DFT results

Formula, Symmetry, Theory, Result
Sc2B2Cl, P63/mmc, r2SCAN+rVV10, V/N 13.0 A^3/atom
Li2CaGa, Fm-3m, PBEsol, calculated band gap 0.00 eV
PbIn, R-3m, r2SCAN, net magnetization 0.00 Bohr magnetons per atom
HgMo3Te2Se4, P-6m2, HSE06 with spin-orbit coupling, calculated band gap 1.31 eV